Calculated properties

[r²SCAN] VCrCoCaSe6 in P1: formation energy = -0.94 eV/atom